α-cristobalite SiO2(101) with a single-silanol density of 4.9 nm⁻², band of the O-H stretch of weakly hydrogen-bonded OH bonded to Hf and Si (one mode per cell) at the reacting site after the step O-HfBr3* + NH3 → O-HfBr2(NH2)* + HBr (earlier: HfBr4 binds at O-H and loses Br as HBr), 1.6 nm² cell by HSE06-D3(BJ) (remark: not checked against measurements; the product may have lower forms) => out-of-plane IR intensity per cell 19 km/mol